DFT results

Task: estimate the LAK on r2SCAN geometries result for a Zn atom (bonded to 4 O at 1.90 to 2.16 Å) in In-Ga-Zn oxide (amorphous, 5:1:6 metal atomic ratio) (pristine structure from quench run 2) (remark: such values missed their lab check; a learned potential made the glass; the sign means little, as η is near 1).
Answer: ⁶⁷Zn NMR quadrupolar coupling parameter C_Q -23.6 MHz

Q: What does HSE06 on r2SCAN geometries give for a Zn atom (neighbours O at 1.93, 2.03, 2.05 and 2.14 Å; H at 1.79 Å; nearest metal Zn at 2.88 Å; 1.79 Å from the defect) at interstitial H (charge -1; as H on metal; nearest metals Zn at 1.8 Å, In at 1.8 Å, Zn at 3.0 Å, Ga at 3.0 Å and In at 3.0 Å) in In-Ga-Zn oxide (amorphous, 2:1:2 metal atomic ratio) (remark: such values missed their lab check; a learned potential made the glass; usually not the lowest form at this charge; includes a lasting rearrangement of the glass)?
A: The ⁶⁷Zn NMR quadrupolar coupling parameter C_Q is 19.8 MHz and the quadrupolar asymmetry is 0.81.

Task: estimate the HSE06 on r2SCAN geometries result for a Zn atom (bonded to 4 O; 3.01 Å from the defect) at an O vacancy holding one H (charge +1; as H on metal; the missing O was bonded to 1 In and 2 Zn; nearest metals Zn at 1.8 Å, In at 2.2 Å, Zn at 2.3 Å, In at 2.8 Å and Ga at 3.1 Å) in a-InGaZnO4 (cooling rate 270 K/ps) (remark: such values missed their lab check; a learned potential made the glass; includes a lasting rearrangement of the glass).
Answer: ⁶⁷Zn NMR quadrupolar coupling parameter C_Q 23.2 MHz

Task: estimate the LAK on r2SCAN geometries result for a Zn atom (bonded to 4 O; 3.86 Å from the defect) at an O vacancy holding one H (charge -1; as H on metal; the missing O was bonded to 2 Ga and 1 Zn; nearest metals Ga at 1.6 Å, Ga at 1.7 Å, Zn at 2.1 Å, Zn at 2.6 Å and Zn at 3.5 Å) in amorphous oxide of Ga and Zn in the atomic ratio 1:2 (remark: such values missed their lab check; a learned potential made the glass; metals trap two of the electrons, and in HSE06 such forms are almost never as stable as charge +1).
Answer: ⁶⁷Zn NMR quadrupolar coupling parameter C_Q 14.0 MHz

Task: estimate the r2SCAN result for a Zn atom (bonded to 5 O; 3.13 Å from the defect) at interstitial H (charge -1; as H on metal; nearest metals Zn at 1.7 Å, Zn at 1.8 Å, Zn at 2.5 Å, Zn at 2.6 Å and Zn at 3.0 Å) in amorphous In-Zn oxide (In:Zn = 1:3) (remark: such values missed their lab check; a learned potential made the glass; usually not the lowest form at this charge; includes a lasting rearrangement of the glass).
Answer: ⁶⁷Zn NMR quadrupolar coupling parameter C_Q -21.0 MHz and quadrupolar asymmetry 0.77

Task: estimate the LAK on r2SCAN geometries result for a Zn atom (bonded to 4 O at 1.95 to 2.03 Å) in In-Ga-Zn oxide (amorphous, 5:1:3 metal atomic ratio) (pristine structure from quench run 1) (remark: such values missed their lab check; a learned potential made the glass; the sign means little, as η is near 1).
Answer: ⁶⁷Zn NMR quadrupolar coupling parameter C_Q 14.4 MHz

Q: What does LAK on r2SCAN geometries give for a Zn atom (bonded to 4 O; 2.98 Å from the defect) at an O vacancy holding two H (charge +2; as one H on metal and a hydroxyl; the missing O was bonded to 2 Ga and 1 Zn; nearest metals Ga at 1.7 Å, Zn at 1.9 Å, Ga at 2.5 Å, Ga at 3.1 Å and In at 3.5 Å) in In-Ga-Zn oxide (amorphous, 1:3:2 metal atomic ratio) (remark: such values missed their lab check; a learned potential made the glass)?
A: The ⁶⁷Zn NMR quadrupolar coupling parameter C_Q is -27.2 MHz.

Q: What does r2SCAN give for a Zn atom (bonded to 3 O and 1 H; to 4 O without the defect; 1.98 Å from the defect) at an O vacancy holding two H (charge +2; as one H on metal and a hydroxyl; the missing O was bonded to 1 In and 3 Zn; nearest metals Zn at 2.0 Å, Zn at 2.0 Å, In at 2.1 Å, Zn at 2.4 Å and Zn at 3.6 Å) in In-Ga-Zn oxide (amorphous, 1:1:2 metal atomic ratio) (remark: such values missed their lab check; a learned potential made the glass)?
A: The ⁶⁷Zn NMR quadrupolar coupling parameter C_Q is 38.5 MHz and the quadrupolar asymmetry is 0.53.

Task: estimate the r2SCAN with semicore states result for a Zn atom (bonded to 4 O at 1.96 to 1.99 Å) (the lower in coupling of 2 such) in amorphous In-Zn oxide (In:Zn = 1:2) (defect-free, quenched sample 1) (remark: such values missed their lab check; a learned potential made the glass; the sign means little, as η is near 1).
Answer: ⁶⁷Zn NMR quadrupolar coupling parameter C_Q 13.8 MHz

Q: What does LAK on r2SCAN geometries give for a Zn atom (with a share of the trapped electrons; neighbours O at 1.96, 2.07 and 2.09 Å; nearest metal In at 2.61 Å; 3.09 Å from the defect) at interstitial H (charge -1; as a hydroxyl; nearest metals In at 2.7 Å, In at 2.7 Å, In at 2.9 Å, In at 3.1 Å and Zn at 3.1 Å) in amorphous oxide of In and Zn in the atomic ratio 1:1 (remark: such values missed their lab check; a learned potential made the glass; it may ionize in a larger cell; metals trap two of the electrons, and in HSE06 such forms are almost never as stable as charge +1; includes a lasting rearrangement of the glass)?
A: The ⁶⁷Zn NMR quadrupolar coupling parameter C_Q is -16.4 MHz and the quadrupolar asymmetry is 0.79.

Q: What does LAK on r2SCAN geometries give for a Zn atom (bonded to 4 O; 3.03 Å from the defect) at an O vacancy holding two H (charge +2; as one H on metal and a hydroxyl; the missing O was bonded to 1 In and 2 Ga; nearest metals Ga at 1.6 Å, Ga at 2.0 Å, In at 2.6 Å, Ga at 3.2 Å and Ga at 3.3 Å) in amorphous In-Ga-Zn oxide (In:Ga:Zn = 1:4:1) (remark: such values missed their lab check; a learned potential made the glass)?
A: The ⁶⁷Zn NMR quadrupolar coupling parameter C_Q is 31.4 MHz.

Q: What does LAK on r2SCAN geometries give for a Zn atom (bonded to 5 O; 3.44 Å from the defect) at an O vacancy holding one H (charge -1; as H on metal; the missing O was bonded to 3 In and 1 Zn; nearest metals Zn at 1.8 Å, In at 1.8 Å, In at 2.2 Å, Zn at 2.9 Å and In at 3.2 Å) in amorphous oxide of In and Zn in the atomic ratio 2:1 (remark: such values missed their lab check; a learned potential made the glass; it may ionize in a larger cell; metals trap two of the electrons, and in HSE06 such forms are almost never as stable as charge +1)?
A: The ⁶⁷Zn NMR quadrupolar coupling parameter C_Q is 14.7 MHz.

Task: estimate the LAK on r2SCAN geometries result for a Zn atom (bonded to 4 O; 3.80 Å from the defect) at interstitial H (charge -1; as a hydroxyl; nearest metals Zn at 2.3 Å, In at 2.4 Å, In at 2.7 Å, In at 2.8 Å and In at 3.0 Å) in In-Ga-Zn oxide (amorphous, 3:1:2 metal atomic ratio) (remark: such values missed their lab check; a learned potential made the glass; metals trap two of the electrons, and in HSE06 such forms are almost never as stable as charge +1; includes a lasting rearrangement of the glass).
Answer: ⁶⁷Zn NMR quadrupolar coupling parameter C_Q 23.5 MHz

Task: estimate the r2SCAN result for a Zn atom (bonded to 4 O; to 5 O without the defect; 2.01 Å from the defect) at an O vacancy holding two H (charge +2; as one H on metal and a hydroxyl; the missing O was bonded to 1 In, 1 Ga and 2 Zn; nearest metals In at 1.8 Å, Zn at 2.0 Å, Zn at 2.2 Å, Ga at 2.4 Å and Zn at 3.6 Å) in In-Ga-Zn oxide (amorphous, 2:1:1 metal atomic ratio) (remark: such values missed their lab check; a learned potential made the glass).
Answer: ⁶⁷Zn NMR quadrupolar coupling parameter C_Q -16.6 MHz and quadrupolar asymmetry 0.89

Q: What does HSE06 on r2SCAN geometries give for a Zn atom (neighbours O at 1.94, 1.98 and 2.01 Å; H at 1.70 Å; nearest metal Ga at 2.81 Å; 1.7 Å from the defect) at an O vacancy holding two H (charge 0; as two H on metals; the missing O was bonded to 2 Ga and 1 Zn; nearest metals Ga at 1.8 Å, Zn at 1.9 Å, Ga at 2.2 Å, Zn at 3.2 Å and Ga at 3.2 Å) in amorphous Ga-Zn oxide (Ga:Zn = 1:1) (remark: such values missed their lab check; a learned potential made the glass)?
A: The ⁶⁷Zn NMR quadrupolar coupling parameter C_Q is 17.1 MHz and the quadrupolar asymmetry is 0.49.

Q: What does HSE06 on r2SCAN geometries give for a Zn atom (bonded to 4 O; 3.93 Å from the defect) at an O vacancy (charge 0; the missing O was bonded to 1 Ga and 2 Zn; nearest metals Ga at 1.5 Å, Zn at 1.7 Å, Zn at 1.7 Å, Zn at 3.4 Å and Zn at 3.4 Å) in In-Ga-Zn oxide (amorphous, 1:1:4 metal atomic ratio) (remark: such values missed their lab check; a learned potential made the glass)?
A: The ⁶⁷Zn NMR quadrupolar coupling parameter C_Q is -20.1 MHz.